Computed values

| compound | space group | case | method | remark | result |
|---|---|---|---|---|---|
| L21 ScAg2In | - | neutral vacant Ag site (Va_Ag), calculated in a cell of 64 atoms | r²SCAN | - | average nearest-neighbor outward relaxation at the defect site -0.082 Å; greatest distance moved by any host atom 0.149 Å |
| SrIr5Zn7 | C2 | Mg atom occupying a Zn lattice site (Mg_Zn) (next to 4 Ir and 6 Zn), sublattice concentration 1/14 | r²SCAN | - | length of lattice vector a 10.44 Å; cell length b 8.558 Å; unit-cell parameter c 5.503 Å; average of the 10 shortest interatomic distances from the doping site 2.745 Å; volume change per atom 0.946 % |
| HfMoGe | Pnma | (1 0 0) face, 10.4-Å-thick slab | rev-vdW-DF2 | - | average DOS within approximately ±0.2 eV of the Fermi level 0.600 states/eV per atom |
| RbCoBiCl6 | P312 | (11-20) face, 6.7-Å-thick slab | r2SCAN+rVV10 | doubtful: it includes the strain energy of another functional's geometry | surface formation energy 0.13 J m⁻² |
| Hf2TiN3 | P21/m | (1 0 0) face, 10.8-Å-thick slab | GGA-PBEsol | - | surface formation energy 2.86 J m⁻² |
| SrCa2Au | P4/mmm | - | LDA | - | average DOS within approximately ±0.4 eV of the Fermi level 0.902 states/eV per atom |
| FeCo9 | P-6m2 | - | HISS | doubtful: the cell isn't fully relaxed | average DOS within approximately ±0.4 eV of the Fermi level 0.333 states/eV per atom; degree of spin polarisation around EF -35.16 %; maximum local spin moment 3.203 μ_B |
| Cu3Au-type VPt3 | - | Mg atom occupying a Pt lattice site (Mg_Pt), x_Mg = 8.33% | PBEsol+DMFT | - | maximum PM-phase persistent d-shell moment 1.495 μ_B; maximum instantaneous local moment of a d shell 2.289 μ_B |
| stannite-type Cu2CdSiTe4 | - | Cl atom occupying a Te lattice site (Cl_Te), sublattice concentration 1/16 | GGA-PBEsol | - | total spin magnetic moment of the cell 1 μ_B; maximum local spin moment 0.236 μ_B |
| HgSnSe | P3m1 | (11-20) face, 10.3-Å-thick slab | HSE | - | E_vac − E_CBM 3.50 eV |
| Sc4PTeS2 | Imma | - | r²SCAN | - | cell volume per atom 20.3 Å3/atom |
| AsSeCl | P63mc | isolated sheet, 1 layer thick | r2SCAN+D4 | - | theoretical lowest direct band-gap energy E_dir 2.261 eV |
| ordered AlP0.5As0.5 | R-3m | (11-20) face, 3.6-Å-thick slab | r²SCAN | - | ionisation energy 4.78 eV |
| CuAg2InTiSe4 | P-42m | - | GGA-PBEsol | - | highest Γ-point phonon frequency of the simulation cell 326.1 cm-1 |
| Ti2Pd3 | C2/m | - | vdW-DF2 | - | average DOS within approximately ±0.4 eV of the Fermi level 0.988 states/eV per atom |
| Sc3O | P63/mcm | neutral Sc self-interstitial (Sc_i), calculated in a cell of 24 atoms | r²SCAN | - | average DOS within approximately ±0.4 eV of the Fermi level 0.880 states/eV per atom |